First-principles data

Formula; Method; Remark; Result
ilmenite-type CaSnO3(01-12) on top of CaF2(110); r2SCAN+rVV10 with HSE06 band edges; -; "valence band offset of CaSnO3 with respect to CaF2 2.65 eV; conduction band offset of CaSnO3 with respect to CaF2 -2.04 eV"
F-43m AlAs(100) on I-42d ZnSiAs2(100), fit 4; r2SCAN+rVV10; not checked against measurements; "valence band offset of AlAs with respect to ZnSiAs2 -0.41 eV; conduction band offset of AlAs with respect to ZnSiAs2 -0.06 eV"